Simulation summary

oxygen-deficient tetragonal HfO2 (P42/nmc), 3.12% of O sites vacant with no charge compensation, clamped to the polar phase's (111) plane at -2% biaxial strain, in its own lowest orientation, Hf32O62 cell
functional: r2SCAN+rVV10
remark: this method missed its lab check; the tetragonal cell is distorted, and is tetragonal only on average
mean static permittivity (at fixed strain): 22.2
static permittivity normal to the film (at fixed strain, with its fourfold axis at about 55° to the film's normal): 18.5
lowest principal static permittivity (at fixed strain): 15.9
middle principal static permittivity (at fixed strain): 21.2
highest principal static permittivity (at fixed strain): 29.4

anatase phase of TiO2, (100) film at +2% biaxial strain, space group Imma, the ideal anatase cell's axes, single domain at 0 K and fixed strain
functional: PBEsol
remark: the same calculation in r2SCAN+rVV10 missed its lab check
mean static permittivity: 62.1
static permittivity normal to the film: 51.8
static permittivity along a: 51.8
static permittivity along b: 104
static permittivity along c: 30.3

t-phase Hf0.5Zr0.5O2 (P42/nmc) with 3.12% Ba (cation-site basis) and 1.56% compensating O vacancies (O-site basis), clamped to the polar phase's (001) plane at -3% biaxial strain, in its own lowest orientation, one quasi-random Zr16Hf15BaO63 cell
functional: r²SCAN
remark: the same calculation in r2SCAN+rVV10 missed its lab check; the tetragonal cell is distorted, and is tetragonal only on average
mean static permittivity (at fixed strain): 29.0
static permittivity normal to the film (at fixed strain, with its fourfold axis along the film's normal): 19.8
lowest principal static permittivity (at fixed strain): 19.8
middle principal static permittivity (at fixed strain): 31.1
highest principal static permittivity (at fixed strain): 36.2

t-phase Hf0.5Zr0.5O2 (P42/nmc) with 6.25% Ca (cation-site basis) and 3.12% compensating O vacancies (O-site basis), clamped to the polar phase's (111) plane at +2% biaxial strain, in its own lowest orientation, one quasi-random Hf15Zr15Ca2O62 cell
functional: PBEsol
remark: the same calculation in r2SCAN+rVV10 missed its lab check; the tetragonal cell is distorted, and is tetragonal only on average
mean static permittivity (at fixed strain): 37.3
static permittivity normal to the film (at fixed strain, with its fourfold axis at about 55° to the film's normal): 25.4
lowest principal static permittivity (at fixed strain): 24.6
middle principal static permittivity (at fixed strain): 30.3
highest principal static permittivity (at fixed strain): 57.0

Ruddlesden–Popper (RP) compound Sr2TiO4, (001) film at +2% biaxial strain, space group Fmm2, the ideal Ruddlesden-Popper cell's axes a ≤ b, single domain at 0 K and fixed strain
functional: PBEsol
remark: the same calculation in r2SCAN+rVV10 missed its lab check; functionals disagree on whether it's polar; the cell is polar, so this may be a frozen ferroelectric's response
mean static permittivity: 280
static permittivity normal to the film: 17.9
static permittivity along a: 411
static permittivity along b: 411
static permittivity along c: 17.9

P21/c monoclinic phase of ZrO2 with Y dopants on 3.12% of cation sites and V co-dopants on 3.12%, stress-free, one quasi-random Zr30YVO64 cell
functional: r²SCAN
mean static permittivity (at fixed strain): 21.2
lowest principal static permittivity (at fixed strain): 17.0
middle principal static permittivity (at fixed strain): 22.1
highest principal static permittivity (at fixed strain): 24.6

polar orthorhombic (Pca21) Hf0.5Zr0.5O2 with Ca on 3.12% of the cation sites and compensating vacancies on 1.56% of the O sites, (001) film at 0% biaxial strain, one quasi-random Zr16Hf15CaO63 cell
functional: LDA
remark: not checked against measurements
mean static permittivity (at fixed strain): 22.9
static permittivity normal to the film (at fixed strain): 24.2
mean optical permittivity: 5.26
static permittivity along the long axis a (at fixed strain): 20.0
static permittivity along b (at fixed strain): 24.5
static permittivity along the polar axis c (at fixed strain): 24.2

P42/nmc tetragonal ZrO2 containing 3.12% scandium and 3.12% niobium on the metal sites, stress-free, one quasi-random Zr30ScNbO64 cell
functional: PBEsol
remark: the same calculation in r2SCAN+rVV10 missed its lab check
mean static permittivity (at fixed strain): 54.0
lowest principal static permittivity (at fixed strain): 20.0
middle principal static permittivity (at fixed strain): 70.4
highest principal static permittivity (at fixed strain): 71.6